Calculated properties

| formula | symmetry | system | functional | result |
|---|---|---|---|---|
| monoclinic RbAg₂AuS₂ | C2/m, #12 | (010) plane strained biaxially by +1.6% | DD-RSH-CAM+SOC | theoretical E_gap 3.31 eV |
| VPd2Zn | P4/mmm | - | DFT-PBEsol | lowest optical-branch frequency at the BZ center (negative for an imaginary mode) 110.0 cm^-1 |
| rhombohedral ordered Cd₀.₈Zn₀.₂S₀.₈Se₀.₂ | R3m, #160 | - | DFT (r2SCAN) | hole conductivity effective mass (directional harmonic mean) 0.354 m_0 |
| orthorhombic Fe₂Co₂Ni₃Pt | Fmmm, #69 | - | DFT-PBEsol | volume 11.3 Å³/atom |